First-principles data

We ran r²SCAN+rVV10 on an isolated MgO(110) slab of 10 cation planes built from the B1 (Fm-3m) phase (bare surfaces) (remark: this method missed its lab check) and found that its percentage change from bulk in the separation of cation layers 1 and 2 (labelled from the surface inwards, mean of upper and lower faces) is -13.3 %, its percentage change from bulk in the separation of cation layers 2 and 3 (labelled from the surface inwards, mean of upper and lower faces) is 6.6 %, its percentage change from bulk in the separation of cation layers 3 and 4 (labelled from the surface inwards, mean of upper and lower faces) is -2.4 %, its percentage change from bulk in the separation of cation layers 4 and 5 (labelled from the surface inwards, mean of upper and lower faces) is 1.3 % and its percentage change from bulk in the separation of cation layers 5 and 6 (labelled from the surface inwards, mean of upper and lower faces) is -0.7 %. When a free-standing (010) slab of polar orthorhombic (Pca21) ZrO2 with 2 cation layers (bulk P along [001], 2 surface oxygen per face per 27 Å² cell replaced, each by 2 fluorine atoms) is calculated with r²SCAN+rVV10 (remark: not checked against measurements; the film left that phase as it relaxed, and what it became depends on the search), the percentage change from bulk in the separation of cation layers 1 and 2 (labelled from the surface inwards, mean of upper and lower faces) is 19.7 %. We ran r²SCAN+rVV10 on a slab model of the monoclinic Hf0.5Zr0.5O2 (111) surface (P21/c, free-standing, 2 cation layers) (alternating Hf/Zr atomic layers, clean surfaces) (remark: this method missed its lab check) and found that its percentage change from bulk in the separation of cation layers 1 and 2 (labelled from the surface inwards, mean of upper and lower faces) is -1.2 %. When a free-standing (001) film of 9 cation layers cut from rutile (P42/mnm) TiO2 (bare) is calculated with r²SCAN+rVV10 (remark: this method missed its lab check), the percentage change from bulk in the separation of cation layers 1 and 2 (labelled from the surface inwards, mean of upper and lower faces) is -39.0 %, the percentage change from bulk in the separation of cation layers 2 and 3 (labelled from the surface inwards, mean of upper and lower faces) is 29.9 %, the percentage change from bulk in the separation of cation layers 3 and 4 (labelled from the surface inwards, mean of upper and lower faces) is -13.9 % and the percentage change from bulk in the separation of cation layers 4 and 5 (labelled from the surface inwards, mean of upper and lower faces) is 5.8 %. When a free-standing (100) nanosheet of β-Ga2O3 (C2/m) containing 6 layers of cations (orientation referred to a 12.2 Å × 3.0 Å × 5.8 Å cell, 2×1 periodic cell, after adsorption of 2 HF per 35 Å² on each face) is calculated with r²SCAN+rVV10 (remark: not checked against measurements), the percentage change from bulk in the separation of cation layers 1 and 2 (labelled from the surface inwards, mean of upper and lower faces) is -0.1 %, the percentage change from bulk in the separation of cation layers 2 and 3 (labelled from the surface inwards, mean of upper and lower faces) is 0.2 % and the percentage change from bulk in the separation of cation layers 3 and 4 (labelled from the surface inwards, mean of upper and lower faces) is -0.1 %. When a T-phase (P42/nmc) HfO2 (112) film with 8 layers of metal ions and vacuum on both sides (top and bottom surfaces each with 4 H2O added per 36 Å², Miller indices of the 3.6 × 3.6 × 5.2 Å cell) is calculated with r²SCAN+rVV10 (remark: not checked against measurements; it may have no barrier to the lower form; only metastable), the percentage change from bulk in the separation of cation layers 1 and 2 (labelled from the surface inwards, mean of upper and lower faces) is -8.3 %, the percentage change from bulk in the separation of cation layers 2 and 3 (labelled from the surface inwards, mean of upper and lower faces) is 8.7 %, the percentage change from bulk in the separation of cation layers 3 and 4 (labelled from the surface inwards, mean of upper and lower faces) is -2.5 % and the percentage change from bulk in the separation of cation layers 4 and 5 (labelled from the surface inwards, mean of upper and lower faces) is 3.8 %. When a (11-20)-cut slab of B4 (wurtzite, P63mc) ZnO with 14 cationic layers and vacuum on both sides (bare surfaces) is calculated with r²SCAN+rVV10 (remark: this method missed its lab check), the percentage change from bulk in the separation of cation layers 1 and 2 (labelled from the surface inwards, mean of upper and lower faces) is -17.3 %, the percentage change from bulk in the separation of cation layers 2 and 3 (labelled from the surface inwards, mean of upper and lower faces) is 4.3 %, the percentage change from bulk in the separation of cation layers 3 and 4 (labelled from the surface inwards, mean of upper and lower faces) is -1.9 %, the percentage change from bulk in the separation of cation layers 4 and 5 (labelled from the surface inwards, mean of upper and lower faces) is 0.6 %, the percentage change from bulk in the separation of cation layers 5 and 6 (labelled from the surface inwards, mean of upper and lower faces) is -0.5 % and the percentage change from bulk in the separation of cation layers 6 and 7 (labelled from the surface inwards, mean of upper and lower faces) is 0.1 %. When an unsupported (100) slab of rutile SnO2 (space group P42/mnm) containing 6 cation layers (double-sided adsorption, 2 HCl per side per (2×1) cell of 30 Å²) is calculated with r²SCAN+rVV10 (remark: not checked against measurements), the percentage change from bulk in the separation of cation layers 1 and 2 (labelled from the surface inwards, mean of upper and lower faces) is 0.5 %, the percentage change from bulk in the separation of cation layers 2 and 3 (labelled from the surface inwards, mean of upper and lower faces) is 0.2 % and the percentage change from bulk in the separation of cation layers 3 and 4 (labelled from the surface inwards, mean of upper and lower faces) is 0.2 %.